DFT results

r2SCAN+rVV10 on r2SCAN geometries predicts that interstitial Co in amorphous TiO2 (in charge state +3, EF = (E_VBM + E_CBM)/2, averaged over the most favourable site per cell) (remark: not checked against measurements; a learned potential made the glass) has a solution energy (against bulk Co) of -1.59 eV and a solution energy (against a free Co atom) of -6.48 eV.

optB86b-vdW on r2SCAN geometries gives molybdenum incorporated on the silicon sublattice in WSi2 (tungsten silicide) (I4/mmm, no. 139) (rich limits from the elemental reference phases or the onset of spontaneous vacancy formation, neglecting secondary compound phases) (remark: not checked against measurements; may not be converged with the cell's size) a solution energy (W-rich, Mo from bulk Mo) of 3.03 eV and a solution energy (Si-rich, Mo from bulk Mo) of 3.49 eV.

RPBE on rescaled r2SCAN geometries predicts that chlorine trapped by the scandium vacancy in AlSc (Pm-3m, no. 221) (1 Al and 4 Sc around Cl, a single Al shifted from its regular site to one normally occupied by Sc, counting the energy to form the vacancy, Cl uptake from HCl giving off H2, removed Sc placed in a pure Sc reservoir) (remark: not checked against measurements) has a solution energy (without zero-point energy) of 2.15 eV and a solution energy (with zero-point energy from r2SCAN) of 2.15 eV.

RPBE on rescaled r2SCAN geometries gives O trapped at a vacancy in Rh (Fm-3m) (O next to 3 Rh, including the vacancy's formation, O taken from H2O with release of H2) (remark: not checked against measurements) a solution energy (without zero-point energy) of 4.00 eV and a solution energy (with zero-point energy from r2SCAN) of 3.78 eV.